GaN, substitutional lithium on the gallium site complexed with substitutional aluminum on the gallium site
functional: HSE06 hybrid DFT
remark: shallow levels aren't counted
max. stable charge state: 1 e
most negative thermodynamically stable charge state: -2 e

α-Al2O3 (R-3c, #167), substitutional zinc on the aluminum site complexed with substitutional silicon on the aluminum site
functional: HSE06 hybrid DFT
remark: shallow levels aren't counted
max. stable charge state: 2 e

baddeleyite-type HfO2, substitutional zirconium on the hafnium site complexed with substitutional lutetium on the hafnium site
functional: HSE06 hybrid DFT
remark: shallow levels aren't counted
max. stable charge state: 1 e
most negative thermodynamically stable charge state: -1 e

Si, silicon self-interstitial complexed with a substitutional bismuth atom
functional: HSE06 hybrid DFT
remark: shallow levels aren't counted
max. stable charge state: 3 e
most negative thermodynamically stable charge state: -1 e

4H-SiC, substitutional magnesium on the silicon site complexed with substitutional boron on the silicon site
functional: HSE06 hybrid DFT
remark: B_Si–Mg_Si can rearrange into a lower defect; shallow levels aren't counted
max. stable charge state: 1 e
most negative thermodynamically stable charge state: -3 e